Computed values

- tetragonal EuMgSb in I4/mmm, tetragonal: PBEsol density 6.205 g/cm3, mean distance to the closest neighbouring atom 3.120 angstrom, unit cell dimension a 4.448 angstrom, unit-cell parameter c 16.12 angstrom, mean distance between the europium site and the 9 closest atoms 3.332 angstrom
- Mg4ZrAg5 in P4/mmm, -1% biaxial strain in the (110) plane: r2SCAN out-of-plane strain ε$_⊥$ for the (110) orientation 0.788 %
- triclinic Lu$_3$CuO$_6$ in P-1, triclinic, +3% uniaxial strain parallel to [010]: HSE06 calculated bandgap 1.90 eV
- Y5NiTe4 in I4/m: r2SCAN (remark: without LO-TO splitting) highest-frequency Γ mode without LO–TO splitting 198 1/cm